Relaxed structures from a DFT study of Mg on Zr's site next to Ta on Zr's site in ZrO2 (P21/c)

They can include metastable forms, forms that only their symmetry keeps from distorting, and reference structures, such as a clean host or a free molecule. Many lattices were held, and may come from another functional. Learned potentials proposed many of the starting structures, and made any amorphous part.

A supercell with the defect (1 Mg, 96 O, 1 Ta and 46 Zr atoms, charge -2, net moment 1 μB), relaxed in HSE06:
144
Lattice="-4.2917 -10.4497 -5.2508 4.2917 -10.4497 5.2508 -11.1685 5.2249 5.2802" pbc="T T T"
Zr -3.399 -10.25 -3.751
O -4.955 -9.117 -2.729
O -4.506 -11.779 -2.461
O -4.49 -6.58 -2.499
O -2.614 -14.771 -1.831
O -2.609 -9.553 -1.832
O -7.774 -9.545 -1.821
O -2.621 -4.353 -1.83
Zr -6.065 -10.675 -1.506
Zr -6.041 -5.437 -1.526
Zr -3.813 -13.282 -1.093
Zr -8.967 -8.056 -1.085
Zr -3.809 -8.072 -1.1
O -2.096 -17.41 -0.805
O -7.27 -12.163 -0.769
O -2.096 -12.152 -0.778
O -2.096 -6.956 -0.789
O -12.4 -6.945 -0.776
O -7.25 -6.936 -0.785
O -0.214 -19.632 -0.09
O -5.376 -14.396 -0.119
O -0.235 -14.4 -0.131
O -10.525 -9.187 -0.109
O -5.384 -9.18 -0.109
O -0.205 -9.195 -0.096
O -10.524 -3.963 -0.105
O -5.375 -3.951 -0.113
O -0.226 -3.976 -0.126
O -10.073 -6.499 0.143
O -4.92 -6.493 0.128
O -4.938 -11.719 0.151
O -3.038 -13.949 0.799
O -8.2 -8.733 0.809
O -3.057 -8.74 0.8
O -13.332 -3.541 0.81
O -8.2 -3.509 0.81
O -3.043 -3.515 0.807
Zr -1.32 -18.105 1.084
Zr -6.509 -12.851 1.12
Zr -1.309 -12.808 1.109
Zr -11.656 -7.618 1.118
Zr -6.489 -7.613 1.109
Zr -1.334 -7.623 1.109
Zr -11.657 -2.394 1.117
Zr -6.487 -2.388 1.109
Zr -1.326 -2.35 1.066
Zr -4.222 -15.45 1.531
Zr 0.905 -15.45 1.522
Zr -9.406 -10.232 1.549
Zr -4.253 -10.23 1.549
Zr -9.4 -5.006 1.544
Zr -4.243 -4.992 1.525
Zr 0.91 -4.991 1.516
Zr -4.246 0.227 1.535
Ta 0.915 -10.204 1.571
O -2.52 -16.568 1.83
O -7.684 -6.117 1.837
O -2.535 -6.122 1.837
O -7.695 -0.891 1.847
O -2.553 -11.359 1.857
O -7.693 -11.348 1.852
O -12.821 -6.124 1.872
O -2.545 -0.891 1.859
O -5.799 -14.333 2.514
O -0.646 -14.318 2.495
O -10.964 -9.103 2.523
O -5.819 -9.104 2.516
O -0.733 -9.114 2.511
O -10.962 -3.882 2.535
O -5.81 -3.881 2.515
O -0.646 -3.878 2.506
O -5.813 1.349 2.516
O -0.185 -11.767 2.746
O -5.349 -17.017 2.763
O -10.514 -11.775 2.781
O -5.369 -11.795 2.777
O -10.498 -6.565 2.774
O -5.358 -6.57 2.756
O -0.209 -6.572 2.751
O -10.512 -1.343 2.775
O -5.368 -1.341 2.768
O -8.619 -14.776 3.439
O -3.471 -14.778 3.43
O -8.637 -9.56 3.434
O -3.496 -9.558 3.439
O 1.559 -9.581 3.357
O -8.627 -4.332 3.429
O -3.481 -4.326 3.427
O -8.646 0.91 3.434
Zr -6.925 -15.9 3.738
Zr -1.761 -10.664 3.728
Zr -6.922 -5.455 3.745
Zr -1.768 -5.443 3.728
Zr -6.95 -0.215 3.74
Zr -12.077 -10.676 3.757
Zr -6.937 -10.682 3.76
Zr -12.067 -5.446 3.76
Zr -12.07 -0.225 3.755
Zr 0.478 -8.079 4.133
Zr -9.872 -13.33 4.18
Zr -4.673 -13.283 4.169
Zr 0.554 -13.243 4.165
Zr -9.826 -8.056 4.18
Zr -4.693 -8.061 4.175
Zr -9.829 -2.842 4.177
Zr -4.685 -2.842 4.176
Zr -9.886 2.455 4.166
O -8.097 -6.968 4.448
O -8.132 -12.17 4.486
O -2.968 -12.165 4.476
O 2.221 -12.19 4.472
O -2.968 -6.94 4.465
O -8.126 -1.724 4.478
O -6.237 -9.196 5.149
O -1.1 -9.175 5.141
O -6.251 -3.96 5.14
O -10.944 -11.715 5.403
O -5.791 -11.729 5.401
O -0.635 -11.711 5.386
O -10.898 -6.488 5.403
O -5.788 -6.491 5.382
O -0.644 -6.477 5.385
O -10.938 -1.279 5.406
O -5.799 -1.277 5.402
O -10.834 3.863 5.509
O 1.235 -8.735 6.041
O -9.068 -8.759 6.06
O -3.912 -8.727 6.06
O -9.08 -3.536 6.06
O -3.918 -3.517 6.059
O -9.04 1.689 6.062
Zr -7.392 -7.555 6.412
Zr -2.202 -7.603 6.361
Zr -7.357 -2.403 6.39
Zr -5.122 -10.209 6.804
Zr -5.156 -5.022 6.831
O -8.628 -6.128 7.015
O -8.556 -11.362 7.113
O -3.392 -6.117 7.101
O -8.56 -0.91 7.117
O -6.698 -9.105 7.783
O -6.651 -3.835 7.761
O -6.205 -6.562 8.001
Mg -7.869 -5.389 8.902
